DFT results

We ran PET-OMat-S (machine-learned potential) on monoclinic Hg$_3$NBr$_3$ (Pm) and found that its lowest zone-center optical phonon frequency (negative if imaginary) is 15.47 1/cm.